DFT results

At the harmonic transition-state theory on r2SCAN+rVV10//rev-vdW-DF2 level, scission of surface-bound CCHCHCHCCHCHC into surface-bound CCHCHCHC and CHCHC on Rh(111) (remark: the same calculation in rev-vdW-DF2 missed its lab check on barriers; the slab's lower magnetic state isn't used) shows a base-10 logarithm of the forward reaction rate constant in s⁻¹ at 200 °C of -0.3, a base-10 logarithm of the forward reaction rate constant in s⁻¹ at 300 °C of 2.2, a base-10 logarithm of the forward reaction rate constant in s⁻¹ at 400 °C of 4.0 and a log10 of the reverse rate constant in s⁻¹ at 300 °C, per site at unit coverages of 2.2.

According to harmonic transition-state theory on r2SCAN+rVV10//rev-vdW-DF2, the decomposition step of surface-bound cyclic C(CH₂CH₃)CH₂CH₂CH₂CHCH to cyclic C(CH₂CH₃)CH₂CH₂CHCHCH plus adsorbed H on Mo(110) (remark: the same calculation in rev-vdW-DF2 missed its lab check on barriers) has a base-10 logarithm of the forward reaction rate constant in s⁻¹ at 200 °C of 11.5, a base-10 logarithm of the forward reaction rate constant in s⁻¹ at 300 °C of 11.9, a base-10 logarithm of the forward reaction rate constant in s⁻¹ at 400 °C of 12.2 and a log10 of the reverse rate constant in s⁻¹ at 300 °C, per site at unit coverages of 4.4.

According to harmonic transition-state theory on optB88-vdW//rev-vdW-DF2, the reaction Zn(C2H5)* + RuOF4* → Zn(C2H5)F* + RuOF3* on Ru(0001) (remark: the same calculation in rev-vdW-DF2 missed its lab check on barriers; a lower minimum lies just before the saddle) has a log10 of the forward rate constant in site⁻¹ s⁻¹ at 200 °C and unit coverages of 12.4, a log10 of the forward rate constant in site⁻¹ s⁻¹ at 300 °C and unit coverages of 12.6 and a log10 of the forward rate constant in site⁻¹ s⁻¹ at 400 °C and unit coverages of 12.8.

According to harmonic transition-state theory on rev-vdW-DF2, the reaction CH2CCHCH* + O* → CH2CCHC* + OH* on Ir(111) (remark: this method missed its lab check on barriers) has a log10 of the forward rate constant in site⁻¹ s⁻¹ at 200 °C and unit coverages of 0.1, a log10 of the forward rate constant in site⁻¹ s⁻¹ at 300 °C and unit coverages of 2.4, a log10 of the forward rate constant in site⁻¹ s⁻¹ at 400 °C and unit coverages of 4.0 and a log10 of the reverse rate constant in s⁻¹ at 300 °C, per site at unit coverages of 4.5.